Computed values

[HSE06@PBE] AlGa3N4 in Cm, (010)-oriented surface, slab thickness = 6.4 Å: conduction band minimum below the vacuum level = 3.58 eV
[r2SCAN+D3(BJ)] B4N3P in R-3m: average volume per atom = 11.1 Å³ per atom